First-principles data

r2SCAN meta-GGA predicts that Al2Ge2Sr2Te (space group No. 166) has a crystal density of 4.43 g/cm3, a decomposition energy (negative if stable) of 46 meV/atom and an E_coh per atom of 3.86 eV per atom. r²SCAN+rVV10 gives SrTe6ThY2 (space group No. 12) a heat of formation of -1.63 eV per atom.